{"compound": "Cs₅GdO₄", "space_group": "P-1", "method": "r²SCAN", "calculated band gap [eV]": 2.34}